gaseous S(OEt)2⁻, doublet, anion of: diethoxosulfur by ωB97X-D3(BJ) => Hirshfeld charge on the S atom -0.16 e, Hirshfeld charge on each ethoxo ligand -0.41 e, Hirshfeld spin population on the S atom 0.64, Hirshfeld spin population on each ethoxo ligand 0.17